DFT results

K2BaCd2Te4(010) surface (space group C2/m), 9.2 Å film
functional: HSE
calculated direct gap E_g,dir: 1.493 eV

Y2Pt2Pd4B (space group I4/mmm), Ti_{Y} center, 25% Ti
functional: r²SCAN
a: 5.860 angstrom
c lattice constant: 8.286 angstrom
mean distance between the dopant and its 12 nearest neighbours: 2.889 angstrom
lattice volume change on a per-atom basis: -2.637 %

ZrNiSi(11-20) surface (space group P63mc), 8.0 Å film
functional: DFT-LDA
N(E) within ~0.2 eV of E_F: 0.604 states/eV per atom

HfFeCoGa (space group F-43m), Ge substituting for Ga, 1 in 8
functional: r²SCAN+rVV10+SOC
N(E) within ~0.4 eV of E_F: 0.530 states/eV per atom

Ag4CdGe2S7 (space group Cc)
functional: HISS
calculated width of the largest electronic gap close to E_F: 2.395 eV
calculated ε(lowest unoccupied) − ε(highest occupied): 2.395 eV

YScAgIn (space group F-43m), Sc_{Y} (q = 0) center, 32-atom cell, from the pure elements
functional: PET-OMAD-S (machine-learned potential)
defect formation energy: 0.1 eV

Ru4NiAl2Ge3 (space group Cm)
functional: r²SCAN
ΔH_f: -0.4 eV per atom

AgAl8(001) surface (space group I4/mmm), 8.0 Å film
functional: r²SCAN+SOC
γ_surf: 1.1 J/m2

Ti5TaCo6(010) surface (space group Cmmm), 6.3 Å film
functional: r²SCAN+rVV10
remark: doubtful
electron work function: 4.3 eV

Heusler HfCu2Al, Zn_{Cu} center, 1 in 16
functional: HSE
N(E) within ~0.4 eV of E_F: 0.267 states/eV per atom

Ru2Al3 (space group I4/mmm), In_{Ru} center, 1 in 10
functional: GGA-PBEsol
N(E) within ~0.4 eV of E_F: 0.300 states/eV per atom

NbWMoSe6 (space group Cm), As substituting for Se (site 3 of 6), 1 in 18
functional: HSE06+D3(BJ)
N(E) within ~0.4 eV of E_F: 0.279 states/eV per atom

DyAgTe2 (space group P-421m)
functional: TASK
maximum local spin moment: 4.711 μ_B

cobalt(II) selenide (space group R3m), P_{Se} center, 1 in 15
functional: GGA-PBEsol
N(E) within ~0.4 eV of E_F: 0.790 states/eV per atom

Ti5In4(110) surface (space group I4/mmm), 7.1 Å film
functional: HSE
calculated bandgap energy: 0.0 eV

ordered Cd0.25Hg0.25Zn0.5Te0.25Se0.75 (space group Pm)
functional: GGA-PBEsol
ΔH_f: -0.4 eV per atom